First-principles data

## HCOOH(ads) → HCO(ads) + OH(ads) on Cp-precovered Ru(10-15) (1.8 (Cp) per nm²), in-plane cell area 1.69 nm²
RPBE//rev-vdW-DF2 results
remark: the clean surface's cell may differ in width
transition-state destabilisation relative to the clean surface, both energies referenced to the gas (positive = less stable): 0.24 eV

## reaction RhCp(CO)2* → Rh(cyclo[CCHCHCHCH])(CO)2* + H* on Rh(211) precovered with 7.3 CO per nm², in-plane cell area 1.78 nm²
optB88-vdW//rev-vdW-DF2 results
remark: the same calculation in rev-vdW-DF2 missed its lab check on clean surfaces' barriers; the barrier may be too high, as the path starts above the reactants' lowest state; the clean surface was searched harder than the layer
transition-state destabilisation relative to the clean surface, both energies referenced to the gas (positive = less stable): 1.78 eV

## MoO₂Br₂* → MoOBr₂* + O* on Mo(110) precovered with 10.7 CO/nm², in-plane cell area 1.12 nm²
rev-vdW-DF2 results
remark: this method missed its lab check on clean surfaces' barriers; the saddle has no imaginary mode on a rigid slab; further bonds break past the saddle
transition-state destabilisation relative to the clean surface, both energies referenced to the gas (positive = less stable): 4.19 eV

## reaction Ir(EtCp)(chd)* → Ir(chd)* + (EtCp)* on Ir(111) precovered with 3.7 NH per nm², 1.61 nm² cell, chd: 1,3-cyclohexadiene
r²SCAN+rVV10//rev-vdW-DF2 results
remark: the same calculation in rev-vdW-DF2 missed its lab check on clean surfaces' barriers; the layer has a lower arrangement that the search missed; the search may have missed a lower arrangement of the layer; DFT didn't follow the whole path; the saddle is mainly another motion than the bond's breaking; it binds differently on the clean surface; the clean surface's value is doubtful
transition-state destabilisation relative to the clean surface, both energies referenced to the gas (positive = less stable): 1.07 eV